Computed values

Q: What does ωB97M(2)//PBE0-D3(BJ) give for the gas-phase reaction LaCp2(NEt2) → LaCp2 + NEt2 (remark: not checked against measurements)?
A: The bond dissociation enthalpy at 298 K is 344.7 kJ/mol.

Task: estimate the ωB97M-V//PBE0-D3(BJ) result for the gas-phase reaction ZrBr(OMe)3 → Zr(OMe)3 + Br (remark: not checked against measurements).
Answer: bond dissociation enthalpy at 298 K 429.8 kJ/mol, Gibbs energy of reaction at 298 K and 1 bar 385 kJ/mol, Gibbs energy of reaction at 500 K and 1 bar 353 kJ/mol and Gibbs energy of reaction at 700 K and 1 bar 320 kJ/mol

Task: estimate the r2SCAN-D4//PBE0-D3(BJ) result for the gas-phase reaction BMe2(CF3) → BMe(CF3) + Me (remark: not checked against measurements).
Answer: bond dissociation enthalpy at 298 K 421.0 kJ/mol

Q: What does PBE0-D3(BJ) give for the gas-phase reaction ZnMe(SiMe3) → ZnMe + SiMe3?
A: The bond dissociation enthalpy at 298 K is 267.6 kJ/mol and the reaction entropy at 298 K and 1 bar is 155 J/(mol K).

Q: What does CCSD(T)//PBE0-D3(BJ) give for the gas-phase reaction BH2(OiPr) → BH(OiPr) + H (remark: not checked against measurements)?
A: The bond dissociation enthalpy at 298 K is 434.5 kJ/mol.

Task: estimate the PBE0-D3(BJ) result for the gas-phase reaction Cu(nacnac)(CNMe) → Cu(nacnac) + CNMe (CNMe: methyl isocyanide, nacnac: N,N'-dimethyl-2,4-pentanediiminato) (remark: this method missed its lab check).
Answer: bond dissociation enthalpy at 298 K 148.3 kJ/mol and reaction entropy at 298 K and 1 bar 134 J/(mol K)

Task: estimate the CCSD(T)//PBE0-D3(BJ) result for the gas-phase reaction BMe → B + Me (remark: not checked against measurements).
Answer: bond dissociation enthalpy at 298 K 376.1 kJ/mol

Q: What does PBE0-D3(BJ) give for the gas-phase reaction ZnCl2(SMe2) → ZnCl2 + Me2S (remark: not checked against measurements)?
A: The bond dissociation enthalpy at 298 K is 76.2 kJ/mol and the reaction entropy at 298 K and 1 bar is 126 J/(mol K).

Task: estimate the r2SCAN-D4//PBE0-D3(BJ) result for the gas-phase reaction Al(NMe2)3 → Al(NMe2)2 + NMe2 (remark: not checked against measurements).
Answer: bond dissociation enthalpy at 298 K 353.9 kJ/mol

Task: estimate the ωB97M(2)//PBE0-D3(BJ) result for the gas-phase reaction TaCl(NH2)4 → Ta(NH2)4 + Cl.
Answer: bond dissociation enthalpy at 298 K 435.3 kJ/mol

Q: What does PBE0-D3(BJ) give for the gas-phase reaction TeCl(NEt2) → TeCl + NEt2 (remark: not checked against measurements; spin-orbit coupling is treated only roughly)?
A: The bond dissociation enthalpy at 298 K is 185.8 kJ/mol and the reaction entropy at 298 K and 1 bar is 167 J/(mol K).

Task: estimate the PBE0-D3(BJ) result for the gas-phase reaction NHBr2 → NBr2 + H (remark: not checked against measurements).
Answer: bond dissociation enthalpy at 298 K 329.2 kJ/mol and reaction entropy at 298 K and 1 bar 111 J/(mol K)